Calculated properties

Within r²SCAN with semicore states, an O atom (bonded to 2 Ga at 1.80 Å) in amorphous InGaZnO4 (cooled at 270 K/ps) (defect-free, quenched sample 5) (remark: such values missed their lab check; a learned potential made the glass; the sign means little, as η is near 1) is found to have a quadrupole coupling C_Q of ¹⁷O of -3.99 MHz.